Computed values

Q: What does r2SCAN+rVV10 give for Ba5GaBr5 (space group C2/m)?
A: The average atomic basin volume of barium from Bader analysis is 31.5 Å³, the average atomic basin volume of gallium from Bader analysis is 54.6 Å³ and the average atomic basin volume of bromine from Bader analysis is 44.9 Å³.

Q: What does r2SCAN+rVV10 give for C17H11BCl2F2N2O2 (space group P-1)?
A: The average atomic basin volume of carbon from Bader analysis is 9.9 Å³, the average atomic basin volume of hydrogen from Bader analysis is 6.1 Å³, the average atomic basin volume of boron from Bader analysis is 1.2 Å³, the average atomic basin volume of oxygen from Bader analysis is 16.1 Å³, the average atomic basin volume of nitrogen from Bader analysis is 11.6 Å³ and the average atomic basin volume of chlorine from Bader analysis is 29.0 Å³.

Task: estimate the r2SCAN result for Sc2Co3Zn (space group R-3m).
Answer: average atomic basin volume of scandium from Bader analysis 11.2 Å³, average atomic basin volume of cobalt from Bader analysis 16.2 Å³ and average atomic basin volume of zinc from Bader analysis 16.0 Å³

Task: estimate the r2SCAN result for rhombohedral LaPdCuIn (space group No. 160).
Answer: average atomic basin volume of lanthanum from Bader analysis 23.0 Å³, average atomic basin volume of palladium from Bader analysis 23.6 Å³, average atomic basin volume of copper from Bader analysis 18.3 Å³ and average atomic basin volume of indium from Bader analysis 22.6 Å³

Task: estimate the r2SCAN+rVV10 result for rhombohedral FrLuPo2 (space group No. 166).
Answer: average atomic basin volume of francium from Bader analysis 44.6 Å³, average atomic basin volume of lutetium from Bader analysis 17.1 Å³ and average atomic basin volume of polonium from Bader analysis 51.0 Å³

Task: estimate the r2SCAN+rVV10 result for trigonal sodium hexahydroxyplatinate (space group No. 147).
Answer: average atomic basin volume of sodium from Bader analysis 8.0 Å³, average atomic basin volume of platinum from Bader analysis 12.7 Å³, average atomic basin volume of oxygen from Bader analysis 15.0 Å³ and average atomic basin volume of hydrogen from Bader analysis 2.0 Å³

Q: What does r2SCAN+rVV10 give for triclinic Ag14Mg2Te9 (space group No. 2)?
A: The average atomic basin volume of silver from Bader analysis is 21.7 Å³, the average atomic basin volume of magnesium from Bader analysis is 7.1 Å³ and the average atomic basin volume of tellurium from Bader analysis is 35.2 Å³.

Task: estimate the r2SCAN result for LaPd2Ge3 (space group I4/mmm).
Answer: average atomic basin volume of lanthanum from Bader analysis 21.5 Å³, average atomic basin volume of palladium from Bader analysis 19.8 Å³ and average atomic basin volume of germanium from Bader analysis 19.1 Å³

Q: What does r2SCAN give for orthorhombic Zr2Au3Al4 (space group No. 64)?
A: The average atomic basin volume of zirconium from Bader analysis is 16.5 Å³, the average atomic basin volume of gold from Bader analysis is 28.9 Å³ and the average atomic basin volume of aluminum from Bader analysis is 9.6 Å³.

Q: What does r2SCAN+rVV10 give for Sr2LaInSe5 (space group Cmc21)?
A: The average atomic basin volume of strontium from Bader analysis is 19.9 Å³, the average atomic basin volume of lanthanum from Bader analysis is 21.7 Å³, the average atomic basin volume of indium from Bader analysis is 19.5 Å³ and the average atomic basin volume of selenium from Bader analysis is 35.2 Å³.

Task: estimate the r2SCAN+rVV10 result for monoclinic CsCrP2Se3S4 (space group No. 5).
Answer: average atomic basin volume of cesium from Bader analysis 37.6 Å³, average atomic basin volume of chromium from Bader analysis 10.2 Å³, average atomic basin volume of phosphorus from Bader analysis 12.3 Å³, average atomic basin volume of selenium from Bader analysis 31.8 Å³ and average atomic basin volume of sulfur from Bader analysis 30.1 Å³

Task: estimate the r2SCAN+U+rVV10 result for cubic K2NiBr6 (space group No. 225).
Answer: average atomic basin volume of potassium from Bader analysis 21.2 Å³, average atomic basin volume of nickel from Bader analysis 9.9 Å³ and average atomic basin volume of bromine from Bader analysis 33.0 Å³

Task: estimate the r2SCAN result for tetragonal Ba2AgPtO6 (space group No. 87).
Answer: average atomic basin volume of silver from Bader analysis 14.3 Å³, average atomic basin volume of barium from Bader analysis 22.2 Å³, average atomic basin volume of platinum from Bader analysis 11.1 Å³ and average atomic basin volume of oxygen from Bader analysis 12.5 Å³

Q: What does r2SCAN+rVV10 give for orthorhombic PbSc2Se4 (space group No. 62)?
A: The average atomic basin volume of lead from Bader analysis is 24.1 Å³, the average atomic basin volume of scandium from Bader analysis is 10.8 Å³ and the average atomic basin volume of selenium from Bader analysis is 31.2 Å³.

Q: What does r2SCAN give for K2Cu2MgSe4 (space group C2/m)?
A: The average atomic basin volume of potassium from Bader analysis is 21.1 Å³, the average atomic basin volume of copper from Bader analysis is 13.5 Å³, the average atomic basin volume of magnesium from Bader analysis is 6.2 Å³ and the average atomic basin volume of selenium from Bader analysis is 34.3 Å³.

Task: estimate the r2SCAN result for orthorhombic Sr3WN3 (space group No. 63).
Answer: average atomic basin volume of strontium from Bader analysis 19.0 Å³, average atomic basin volume of tungsten from Bader analysis 23.2 Å³ and average atomic basin volume of nitrogen from Bader analysis 18.9 Å³

Q: What does r2SCAN give for orthorhombic YRhIn2 (space group No. 63)?
A: The average atomic basin volume of yttrium from Bader analysis is 16.7 Å³, the average atomic basin volume of rhodium from Bader analysis is 23.6 Å³ and the average atomic basin volume of indium from Bader analysis is 23.2 Å³.

Q: What does r2SCAN give for rhombohedral CaMg2Au4In (space group No. 166)?
A: The average atomic basin volume of calcium from Bader analysis is 13.2 Å³, the average atomic basin volume of magnesium from Bader analysis is 6.4 Å³, the average atomic basin volume of gold from Bader analysis is 29.4 Å³ and the average atomic basin volume of indium from Bader analysis is 17.6 Å³.

Task: estimate the r2SCAN result for tetragonal La2Ni3IrSn4 (space group No. 115).
Answer: average atomic basin volume of lanthanum from Bader analysis 22.2 Å³, average atomic basin volume of nickel from Bader analysis 16.7 Å³, average atomic basin volume of iridium from Bader analysis 24.5 Å³ and average atomic basin volume of tin from Bader analysis 22.0 Å³

Q: What does r2SCAN give for monoclinic Gd2MgRhO6 (space group No. 14)?
A: The average atomic basin volume of gadolinium from Bader analysis is 13.9 Å³, the average atomic basin volume of magnesium from Bader analysis is 4.4 Å³, the average atomic basin volume of rhodium from Bader analysis is 10.6 Å³ and the average atomic basin volume of oxygen from Bader analysis is 12.2 Å³.

Q: What does r2SCAN+rVV10 give for monoclinic C4N5S3Cl3 (space group No. 11)?
A: The average atomic basin volume of carbon from Bader analysis is 6.4 Å³, the average atomic basin volume of nitrogen from Bader analysis is 15.6 Å³, the average atomic basin volume of sulfur from Bader analysis is 20.1 Å³ and the average atomic basin volume of chlorine from Bader analysis is 28.3 Å³.

Q: What does r2SCAN give for monoclinic Ca4PdN (space group No. 15)?
A: The average atomic basin volume of calcium from Bader analysis is 18.2 Å³, the average atomic basin volume of palladium from Bader analysis is 55.4 Å³ and the average atomic basin volume of nitrogen from Bader analysis is 23.5 Å³.

Task: estimate the r2SCAN+rVV10 result for orthorhombic Ba2MgHfSe5 (space group No. 36).
Answer: average atomic basin volume of barium from Bader analysis 26.8 Å³, average atomic basin volume of magnesium from Bader analysis 6.6 Å³, average atomic basin volume of hafnium from Bader analysis 13.9 Å³ and average atomic basin volume of selenium from Bader analysis 36.1 Å³

Task: estimate the r2SCAN result for Ti4GaAl5 (space group P4/m).
Answer: average atomic basin volume of titanium from Bader analysis 12.5 Å³, average atomic basin volume of gallium from Bader analysis 21.1 Å³ and average atomic basin volume of aluminum from Bader analysis 17.3 Å³

Task: estimate the r2SCAN+rVV10 result for triclinic HgAl2Te3Se (space group No. 1).
Answer: average atomic basin volume of mercury from Bader analysis 28.1 Å³, average atomic basin volume of aluminum from Bader analysis 8.0 Å³, average atomic basin volume of tellurium from Bader analysis 44.0 Å³ and average atomic basin volume of selenium from Bader analysis 37.8 Å³

Task: estimate the r2SCAN result for orthorhombic La2Mg5Ag5 (space group No. 47).
Answer: average atomic basin volume of lanthanum from Bader analysis 26.7 Å³, average atomic basin volume of magnesium from Bader analysis 10.3 Å³ and average atomic basin volume of silver from Bader analysis 33.2 Å³

Q: What does r2SCAN give for hexagonal SrAuAl (space group No. 187)?
A: The average atomic basin volume of strontium from Bader analysis is 19.8 Å³, the average atomic basin volume of gold from Bader analysis is 39.4 Å³ and the average atomic basin volume of aluminum from Bader analysis is 18.5 Å³.

Q: What does r2SCAN give for YScIr2 (space group Fm-3m)?
A: The average atomic basin volume of yttrium from Bader analysis is 12.9 Å³, the average atomic basin volume of scandium from Bader analysis is 10.1 Å³ and the average atomic basin volume of iridium from Bader analysis is 25.1 Å³.

Q: What does r2SCAN give for orthorhombic CdBeSe2 (space group No. 33)?
A: The average atomic basin volume of cadmium from Bader analysis is 20.9 Å³, the average atomic basin volume of beryllium from Bader analysis is 2.4 Å³ and the average atomic basin volume of selenium from Bader analysis is 32.8 Å³.

Task: estimate the r2SCAN result for tetragonal Hf2NbAu (space group No. 123).
Answer: average atomic basin volume of hafnium from Bader analysis 16.2 Å³, average atomic basin volume of niobium from Bader analysis 20.7 Å³ and average atomic basin volume of gold from Bader analysis 24.9 Å³

Task: estimate the r2SCAN+U result for triclinic MnSb4O12 (space group No. 1).
Answer: average atomic basin volume of manganese from Bader analysis 6.8 Å³, average atomic basin volume of antimony from Bader analysis 9.1 Å³ and average atomic basin volume of oxygen from Bader analysis 13.1 Å³

Task: estimate the r2SCAN+U result for orthorhombic RbFePaO4 (space group No. 74).
Answer: average atomic basin volume of rubidium from Bader analysis 24.1 Å³, average atomic basin volume of iron from Bader analysis 12.0 Å³, average atomic basin volume of protactinium from Bader analysis 17.2 Å³ and average atomic basin volume of oxygen from Bader analysis 15.8 Å³